crystal; case; theory; remark; result
Zn replacing Al at the Σ5 (310) symmetric tilt boundary about [001] in the θ phase CuAl2; substituting for Al 2.3 Å from the boundary plane, one solute atom per 0.91 nm²; r²SCAN; not checked against measurements; segregation energy from a substitutional site in bulk CuAl2 (negative if bound) -0.08 eV
Ti-for-Cu substitution at the coincidence-site-lattice interface of θ-CuAl2(001) (Al-terminated) and α-quartz SiO2(0001) (O-terminated); one solute atom per 1.08 nm², matched at 3:5 surface cells, rotated by 15°, SiO2 strained by 3.5% and -0.4%; r²SCAN; "not checked against measurements; an idealized interface, with no sites tried inside the SiO2; the partner has distorted"; segregation energy from a substitutional site in bulk CuAl2 (negative if bound) (most stable site) -1.06 eV